With LMBJ, we obtain for nitronium nitrate (N2O5) [P63/mmc] (remark: doubtful) a hole effective mass (harmonic mean over directions) of 6.748 m_0.

With TASK, we obtain for Cd3Be2Te5 [Imm2] a conduction-band effective mass of 0.18 m_0.

With HSE06 hybrid DFT, we obtain for HfVSe3Te [P3m1] (fixed HfTaSe3Te cell) a DOS near EF (about ±0.2 eV) of 0.253 states/eV per atom, a spin polarization near the Fermi level of 50.57 % and a largest on-site spin moment of 1.829 μB.

Calculations on Sb3AuO6 [P2/m] with DFT (PBEsol) (remark: doubtful: the gap is so narrow that the bands may be inverted) yield a conduction-band effective mass of 0.93 m_0.

With DFT (PBEsol), we obtain for AgCu2S2O10 [C2/m] (uniaxially strained by -2% along [010]) a reflectance R at λ = 589 nm of 11.22 %, a refractive index at a wavelength of 589 nm of 1.030, a k at 589 nm of 0.721, a refractive index at a wavelength of 193 nm of 2.064 and a k at 193 nm of 0.208.

Calculations on KNaUCl6 [Cm] with MACE-MPA-0 (machine-learned potential) yield a formation energy from the elements of -1.95 eV per atom. Experimentally, KNaUCl6 (phase not stated) has a formation enthalpy of -452 kcal/mol, or -2.178 eV/atom (298 K).

Calculations on BaRh3Sn2 [P6/mmm] with r2SCAN meta-GGA yield a formation energy from the elements of -0.59 eV per atom.

With MACE-MPA-0 (machine-learned potential), we obtain for Zr3Co3Zn2Hg [Ama2] (ordered, space group Pm, 67% unlike pairs) a formation energy from the elements of -0.25 eV per atom.